First-principles data

Calculations on a neutral Ti vacancy (site 1 of 3) in ZrTi3Pt4Si4 (Pm) (24-atom cell) with DFT-PBEsol yield a density of states N(E) averaged over approximately EF ± 0.4 eV of 0.536 states/eV per atom. With DFT-r2SCAN, we obtain for W3Ta3Al2 (Pmm2) a D_calc of 14.64 g/cm³, a nearest-neighbor distance averaged over all atoms of 2.599 angstrom, a unit cell dimension a of 5.066 angstrom, a b of 5.074 angstrom, a lattice parameter c of 5.065 angstrom and a mean bond length at the Ta site for 14-fold coordination of 2.946 angstrom. Calculations on a neutral vacancy on the O sublattice (4-fold site) in Zr₃PbO₈ (I4̄2m) (24-atom cell, from the pure elements) with DFT-r2SCAN yield a defect formation enthalpy ΔHf of 1.8 eV. With r²SCAN+rVV10, we obtain for a Se substitutional on Zn in stannite CZTS (1 in 4) a substitutional energy of 3.7 eV. Calculations on the (100) surface of Ba2TaS2Se2 (I4/mmm) (9.5 Å film) with HSEsol (remark: doubtful: it includes the strain energy of another functional's geometry) yield a surface energy σ of 0.5 J m-2. Calculations on an Au substitutional on Ti in D022 titanium trialuminide (1 in 9) with DFT-HSE06 yield a substitutional energy of 1.7 eV. Calculations on the (110) facet of GdCu₂In (Fm3̄m) (7.0 Å film) with DFT-PBEsol yield a work function Φ of 3.6 eV. With PBEsol+DMFT, we obtain for a neutral vacancy on the Li sublattice in LiPd₂ (Fd3̄m) (24-atom cell) a maximum long-time d-shell magnetic moment in the paramagnetic phase of 0.051 μB and a highest instantaneous on-site magnetic moment of the d electrons of 0.677 μB. With DFT-PBEsol, we obtain for the (110) surface of Mn2As2O7 (C2/m) (15.7 Å film) (remark: not the ground state) an EA of 4.7 eV. With PBEsol+DMFT, we obtain for the (101) surface of Co2ZnAl3 (P4/mmm) (10.9 Å film) a maximum long-time d-shell magnetic moment in the paramagnetic phase of 0.555 μB, a highest instantaneous on-site magnetic moment of the d electrons of 1.433 μB and a ratio of the quasiparticle effective mass to the band mass of 1.601. Calculations on a neutral vacancy on the Sc sublattice in Sc₂SbBi (R3̄m) (28-atom cell, from the pure elements) with rev-vdW-DF2 (remark: doubtful: it includes the strain energy of another functional's geometry) yield a defect formation enthalpy ΔHf of 3.3 eV. With rMS-RPBEl, we obtain for a (0001) slab of Mg₄PdAu₂ (about 15 Å thick (on the ordered crystal's own axes), with Ag for the outermost Mg) a work function Φ of 3.7 eV.